We ran PBEsol on ZrSn3S8 (zirconium tin sulfide) (space group R-3m) and found that its calculated band gap is 0.55 eV.
When Hf2Ti3B2C3 (space group Cm) (under biaxial strain of +0.5% in the (010) plane) is calculated with PBE, the calculated band gap is 0.00 eV.